Computed values

We ran r²SCAN+rVV10 on the reaction Hf(NEtMe)4 → HfC12H32N4(H)* (in which the surface's O-H bond parts, with what it took from the surface in brackets; Hf(NEtMe)4 = tetrakis(ethylmethylamido)hafnium) at a full inhibitor layer of acetylacetone (enol) (bound by Hacac + OH* → C5H7O2* + H2O; 3.3 per nm²), less one molecule per cell, on amorphous HfO2 with 6.7 OH per nm² (1.19 nm² cell) (remark: one patch of a glass that a learned potential made) and found that its r‡(N–H) for the reacting atoms is 1.20 Å, its r‡(O–H) for the reacting atoms is 1.34 Å and its r‡(Hf–O) for the reacting atoms is 4.47 Å.